Simulation summary

Within PBEsol, orthorhombic ordered CdBeS$_{0.5}$Se$_{1.5}$ [Amm2, no. 38] is found to have a transverse speed of sound in a polycrystal of 2.360 km/s and an elastic Debye temperature of 284.3 K.
orthorhombic RbSi$_2$N$_2$I$_3$ [Pmmn, no. 59] was studied in PBEsol, where its lowest optical phonon at the zone centre (negative if imaginary) equals -124.9 cm⁻¹.
tetragonal RbP$_3$ [I4/mcm, no. 140] was studied in r²SCAN, where its mean electronic relative permittivity equals 4.536 and its long-wavelength refractive index (mean over directions) equals 2.130.
Within rev-vdW-DF2, tetragonal Rb$_2$TaSBr$_5$ [I4mm, no. 107] is found to have a computed smallest direct gap of 1.590 eV.
Within HSE06, cubic Gd$_3$YO [Pm$\bar{3}$m, no. 221] (at 0.5 GPa) is found to have a magnetic moment of 4.96 μB/atom.
Within PBEsol, orthorhombic HfAgInSn [Pmmm, no. 47] (remark: without LO-TO splitting) is found to have a highest zone-center phonon of 173 cm-1.
Within r²SCAN, L12 FePd$_3$ is found to have a lowest optical phonon at the zone centre (negative if imaginary) of 130.8 cm⁻¹.
hexagonal LaZnSi [P$\bar{6}$m2, no. 187] was studied in PET-OMAD-S (machine-learned potential), where its volume equals 21.6 Å³/atom.
Within PBEsol, orthorhombic CdPtSn$_2$O$_6$ [Cmmm, no. 65] (at 3 GPa) is found to have a volume of 12.4 Å³/atom.
GeSi7 [Cm] (-0.8% biaxial strain in the (001) plane) was studied in GFN1-xTB (tight binding), where its energy relative to the unstrained cell equals 1.350 meV/atom and its mean in-plane stress, positive in tension equals -1.220 GPa.
trigonal TiHfTaSe$_6$ [P3m1, no. 156] was studied in LDA (VWN), where its density of states within about 0.2 eV of the Fermi level equals 0.386 states/eV per atom.
Within r²SCAN, tetragonal Fe$_3$Co$_4$Ge [P4/mmm, no. 123] (at 2 GPa) (remark: without LO-TO splitting) is found to have a highest zone-center phonon of 309 cm-1.